Simulation summary

crystal; symmetry; system; method; density of states at the Fermi level [states/(eV atom)]
NiAl; Pm-3m; randomly placed Sn atoms on Al sites, 6.1 per 100 lattice sites, or 12% of the Al sites; PBEsol; 0.38